Simulation summary

When In4B4As3Bi5 (Pmm2) is calculated with PBE+D3, the average DOS within approximately ±0.4 eV of the Fermi level is 0.376 states/eV per atom.
We ran optB88-vdW on CdMg4S3Se2 (R3m) and found that its enthalpy of formation is -1.43 eV atom⁻¹.
When Sc4AlInN6 (C2/m) (-0.5% uniaxial strain along [010]) is calculated with PBEsol, the E_strain is 0.345 meV/atom and the uniaxial tensile stress (negative in compression) is -1.833 GPa.
We ran HSE06@PBE on La3YO6 (P3m1) (uniaxial [1-100] strain of -2%) and found that its computed bandgap energy is 5.80 eV.
We ran PET-OMAD-S (machine-learned potential) on PbSi5 (P2/m) and found that its compression modulus is 71 GPa.
When a 2D sheet of GaTe is calculated with PBEsol, the computed lowest direct bandgap is 1.787 eV.
We ran PBE on TmVP4 (Pbam) and found that its volume is 17.8 Å³/atom.
We ran MACE-MPA-0 (machine-learned potential) on FeIr2Ni4Ge (P4/mmm) (-1.5% biaxial strain in the (100) plane, other dimensions held) and found that its E_strain is 9.476 meV/atom and its mean in-plane normal stress in the tension-positive convention is -8.637 GPa.
When CdSiAsCl (P3m1) is calculated with SevenNet-l3i5 (machine-learned potential) (remark: doubtful: it includes the strain energy of another functional's geometry), the enthalpy of formation is 0.02 eV atom⁻¹.
We ran PBE on CrCo2BSi (Cmcm) and found that its enthalpy of formation is -0.15 eV atom⁻¹.
When Hf2TiCrN4 (P2/m) is calculated with PBE, the volume is 10.5 Å³/atom.
When Mn (Fmmm) (pressure: 10 GPa) is calculated with PBEsol, the magnetic moment per atom is 0.00 μB/atom.